Calculated properties

Calculations on H diffusion along the coincidence interface of Al(111) with Ti-terminated TiN(111) (matched at 13:12 surface cells, rotated by 16.1°, TiN strained by -1.7% and -1.7%) with DFT (PBEsol) (remark: the same calculation in r2SCAN missed its lab check; an idealized interface) yield a segregation energy from its most stable site in bulk Al (negative if bound) of -0.64 eV.
With DFT (PBEsol), we obtain for the Mg-decorated Σ19 (331)[1-10] symmetric tilt GB in face-centred cubic Al (1.15 solutes per nm² of boundary) (remark: the same calculation in r2SCAN missed its lab check) a segregation energy from its most stable site in bulk Al (negative if bound) (most stable site) of -0.22 eV.